DFT results

* Mg₅La₄Ge₆ (space group Cmc2₁): DFT-r2SCAN E_f -0.75 eV per atom
* Al₈Pd₂Ir (space group C2/m): DFT-r2SCAN ħω_p 4.51 eV, rms electron group velocity at E_F 7.41 ×10⁵ m/s, figure of merit ρ_0λ 19.1 ×10⁻¹⁶ Ω m², lowest plasma frequency ω_p 3.78 eV, max. plasma freq. 5.52 eV, electrical resistivity times electron mean free path (ρ·λ) for transport along the best axis 13.3 ×10⁻¹⁶ Ω m²
* barium tellurite (BaTeO₃) (space group Pnma): DFT-r2SCAN Te–O nearest-neighbor distance 1.84 Å, Ba–O nearest-neighbor distance 2.65 Å
* SnCaCl₆ (space group C2/m): DFT-HSE06 theoretical energy gap 3.81 eV